Computed values

When one Rh atom on suspended single-layer 1H-MoTe₂ with two vertically aligned Te vacancies, one per face is calculated with r2SCAN+rVV10 (remark: not checked against measurements; leaving the opening costs more), the activation energy for penetration of the sheet from its lowest-energy site is 0.50 eV.
When one Ir atom on free-standing pristine monolayer 1H-WSe2, at 4% biaxial tension is calculated with rev-vdW-DF2 on r2SCAN+rVV10 geometries (remark: not checked against measurements), the activation energy for penetration of the sheet from its lowest-energy site is 1.59 eV.
When one Re atom on free-standing monolayer 1H-MoS2 with two neighbouring empty S columns is calculated with r2SCAN+rVV10 (remark: not checked against measurements; leaving the opening costs more), the activation energy for penetration of the sheet from its lowest-energy site is 1.95 eV.
We ran r2SCAN+rVV10 on one Mn atom on a free-standing 1H-MoTe₂ sheet with an isolated Mo vacancy (remark: not checked against measurements; leaving the opening costs more) and found that its activation energy for penetration of the sheet from its lowest-energy site is 4.76 eV.
We ran r2SCAN+rVV10 on free-standing defect-free H-phase WSe₂ monolayer with one Ru adatom, at 2% biaxial tensile strain (remark: not checked against measurements) and found that its activation energy for penetration of the sheet from its lowest-energy site is 0.83 eV.
When one Ta atom on free-standing monolayer GaS with one S vacancy in the upper face is calculated with RPBE on r2SCAN+rVV10 geometries (remark: not checked against measurements; the top is a crossing of two electronic states; assumes that the spin changes freely), the activation energy for penetration of the sheet from its lowest-energy site is 3.78 eV.
When one Sc atom on a free-standing pristine PtS₂ monolayer with the octahedral 1T structure is calculated with RPBE on r2SCAN+rVV10 geometries (remark: not checked against measurements), the activation energy for penetration of the sheet from its lowest-energy site is 2.25 eV.
We ran rev-vdW-DF2 on r2SCAN+rVV10 geometries on one Cr atom on a free-standing octahedral (1T) PtS₂ monolayer missing one S atom from the upper face and a nearest S atom from the lower face (remark: not checked against measurements; may not be converged; the empty opening is metastable; the highest hop lies on one face, not in the crossing; leaving the opening costs more; a lower state that displaces an atom of the sheet isn't counted) and found that its activation energy for penetration of the sheet from its lowest-energy site is 0.89 eV.